1. ferroelectric LiTaO3 (R3c), titanium-on-tantalum substitution (TiTa), site fraction 1/8: PBE calculated max. energy gap near E_F 3.493 eV, calculated ε(lowest unoccupied) − ε(highest occupied) 0.000 eV; vs observed: undoped LiTaO3 (R3c): band gap = 4.7 eV